Simulation summary

crystal; space group; system; theory; remark; substitution energy [eV]
Magnéli phase Ti5O9; -; indium replacing titanium (In_Ti) (site 1 of 6), 1-in-10 replacement; HSE06; doubtful: it includes the strain energy of another functional's geometry; 4.04
Ti2Sn; P6_3/mmc; lutetium replacing tin (Lu_Sn), 1-in-12 replacement; PBEsol; -; 2.38
B1 ZrC; -; sodium replacing zirconium (Na_Zr), 1-in-16 replacement; SCAN+rVV10; doubtful: it includes the strain energy of another functional's geometry; 7.15
scheelite-type HfGeO4; -; copper replacing germanium (Cu_Ge), 1-in-4 replacement; r2SCAN+rVV10; doubtful: it includes the strain energy of another functional's geometry; 6.38
ScGeTaO6; P4_2nm; hafnium replacing scandium (Hf_Sc), 1-in-4 replacement; r2SCAN; doubtful; 0.95
Zn2GeSiAs4; I-42m; Ga substituting for Si, 1 in 4; r2SCAN; -; -0.27
Ir2Pt; P-3m1; nickel replacing platinum (Ni_Pt), 1-in-9 replacement; PET-OMat-S (machine-learned potential); -; -0.21
Ba2SrTeO6; R-3; sodium replacing barium (Na_Ba), 1-in-8 replacement; WC; doubtful: it includes the strain energy of another functional's geometry; 4.79
La2RuNi3; R-3m; Ca substituting for La, 1 in 8; r2SCAN-L; doubtful: it includes the strain energy of another functional's geometry; 0.48
AgGaP2Se6; P-31c; tin replacing gallium (Sn_Ga), 1-in-4 replacement; LDA; doubtful: it includes the strain energy of another functional's geometry; 0.52
fluorite-type NpH2; -; lanthanum replacing neptunium (La_Np), 1-in-8 replacement; MACE-MPA-0 (machine-learned potential); not the ground state; -1.24
Cu2ZnGeTe4; I-42m; iridium replacing copper (Ir_Cu), 1-in-8 replacement; MS-B86bl; doubtful: it includes the strain energy of another functional's geometry; 1.53
MgSc5; P-6m2; Lu substituting for Sc (site 1 of 3), 1 in 20; r2SCAN+rVV10; doubtful: it includes the strain energy of another functional's geometry; 0.07
A15 Mo3Al; Pm-3n; zinc replacing aluminum (Zn_Al), 1-in-8 replacement; PET-MAD-S 1.6 (machine-learned potential); -; 0.96
Sc2CoGa; P4/mmm; aluminum replacing cobalt (Al_Co), 1-in-8 replacement; r2SCAN; -; -0.22
open-framework Si (Si24); -; zinc substitutional (Zn_Si) (site 1 of 3), 1-in-60 replacement; PBEsol; doubtful; 1.89
Ti3Pt2Zn; Pmma; vanadium replacing titanium (next to 4 Pt, 4 Ti and 4 Zn), 1-in-12 replacement; r2SCAN; doubtful: it includes the strain energy of another functional's geometry; 0.57
AlB2-type YB2; -; platinum replacing yttrium (Pt_Y), 1-in-18 replacement; r2SCAN; doubtful: it includes the strain energy of another functional's geometry; 2.17
SbPbF7; P-1; indium replacing lead (In_Pb), 1-in-4 replacement; mBEEF; doubtful: it includes the strain energy of another functional's geometry; 1.53
Rh4CuAl3; Pmmm; platinum replacing rhodium (Pt_Rh) (next to 8 Al and 6 Rh), 1-in-16 replacement; PBEsol; -; -0.04
thortveitite-type Sc2Ge2O7; -; yttrium replacing scandium (Y_Sc), 1-in-6 replacement; PBEsol; -; -0.60
AgCu2O4; C2/c; Zn substituting for Cu, 1 in 8; PBEsol; -; -0.66
Sb2S2Te; R3m; bismuth replacing antimony (Bi_Sb) (next to 3 S and 3 Te), 1-in-14 replacement; LAK; doubtful: it includes the strain energy of another functional's geometry; -1.96
mullite-type Bi2Al4O9; -; titanium replacing bismuth (Ti_Bi), 1-in-4 replacement; PBEsol; -; -2.41
Nb2MoRu4Ag; P4/mmm; copper replacing silver (Cu_Ag), 1-in-4 replacement; HSE06; -; -0.93
Ga7PAs2Sb4; Cm; selenium replacing arsenic (Se_As) (site 2 of 2), 1-in-6 replacement; PBEsol; doubtful; -0.01
Rh7Co; Fm-3m; iron replacing cobalt (Fe_Co), 1-in-4 replacement; PBEsol; not the ground state; -0.33
ordered Cd0.5Zn0.5O; I-42d; copper replacing zinc (Cu_Zn), 1-in-8 replacement; r2SCAN; doubtful: the run may have ended in a false, metastable or unconverged electronic or spin state; 2.65
Mg3CrPt12; P4/mmm; Zn substituting for Mg (site 1 of 2), 1 in 6; PBEsol; -; 1.00
kesterite Cu2ZnGeS4; -; titanium replacing zinc (Ti_Zn), 1-in-4 replacement; PBEsol; -; -0.18
Ag3Br2Cl2; P-1; iodine replacing bromine (I_Br), 1-in-10 replacement; PET-MAD-S 1.6 (machine-learned potential); -; 0.20
TiNb2Mo5; I4/mmm; Hf substituting for Ti, 1 in 4; r2SCAN+SOC; doubtful: it includes the strain energy of another functional's geometry; 0.29